crystal  space group  case  theory  computed smallest direct gap [eV]  measured
ordered Hf₀.₂₅Ti₀.₇₅O₂  P2  (001) plane strained biaxially by +0.75%  PBE  2.673  -
TiSe₂O₆  P2₁/c  (100) plane strained biaxially by +1.5%  HSE03  3.837  -
BAlP2  R3m  -  HSE06@PBE  2.370  -
SnSi₂  I-4m2  (110) plane strained biaxially by +0.8%  r²SCAN  0.446  -
PbSnI₄  R-3m  (0001) plane strained biaxially by +1.5%  optB88-vdW  1.994  -
ZrSSe  -  nanosheet, +1.6% in-plane biaxial strain  HSE06@PBE  2.369  -
ordered Sc₀.₅In₀.₅N  P4/mmm  -  PW91  0.633  -
rock-salt KCl  Fm-3m  -  PBE+D3(BJ)  5.341  band gap 8.5 eV (NaCl structure, approximate value)
ordered Sn₀.₂₅Ge₀.₅Si₀.₂₅O₂  Pmmm  (001) plane strained biaxially by +1.5%  PBE+D3(BJ)  0.973  -
ordered GeZr₀.₅Hf₀.₅O₃  Pmm2  -  LDA  1.890  -
diamond (C)  -  -  GW (G0W0@LDA)  7.365  smallest direct gap 7.3 eV (diamond)
BeBr2  Ibam  +1.5% uniaxial strain along [001]  PBEsol+D3(BJ)  5.292  -
GeSi₂N₄  Pm  15 GPa  MS2  4.490  -
KNaGeAs₂  Ima2  -  HSE06@PBE  1.389  -
Mg₆ZnO₇  R-3m  -  PBE  3.330  -
PbF₂  -  nanosheet  HSE06@PBE  6.082  -
GeTiO₄  Cmmm  -  HSE06  2.825  -
GaAlSb2  P3m1  -  GLLB-SC  0.534  -
Sr2CaTi2O7  I4mm  +2.25% biaxial strain in the (100) plane, other dimensions held  revPBE  2.132  -
zinc blende CuBr  -  (111) plane strained biaxially by +1%  r²SCAN  0.871  unstrained CuBr (sphalerite, F-43m): band gap 2.96 eV (298 K)
ordered Sn₀.₆₂₅Ge₀.₃₇₅O  Cm  1.5 GPa  r2SCAN+rVV10  1.876  -
MgCaZnO3  P3m1  -  PBE  1.961  -
Al3P2As  P3m1  -0.5% uniaxial strain along [0001]  GW (G0W0@PBE)  3.116  -
orthorhombic perovskite CaHfO₃  -  -  rev-vdW-DF2  4.625  -